Calculated properties

Compound & Space group & System & Functional & Remark & Result \\
\hline
fluorite CaF₂ & - & point defect Zr_Ca & HSE06 & - & PL FWHM (300 K, hole capture, initial charge +1) 0.81 eV \\
beta-Si3N4 & P63/m & Be on Si's site & DD-RSH-CAM & - & emission FWHM at 300 K for electron capture in charge state -1 0.75 eV \\
monoclinic As2Se3 & P21/c & Sn on As's site, on the 4e site with 3 Se neighbours at a mean 2.42 Å & DD-RSH-CAM & a charge may not be stable; this method missed its lab check on levels & emission FWHM at 300 K for electron capture in charge state 0 0.34 eV \\
ordered Sc₀.₁₂₅Al₀.₈₇₅N & Cm, No. 8 & point defect P_Al, ordered alloy, Wyckoff position 2a, coordinated by 4 N at an average distance of 1.91 Å & HSE06 & a charge may not be stable & PL FWHM (300 K, hole capture, initial charge -1) 0.76 eV \\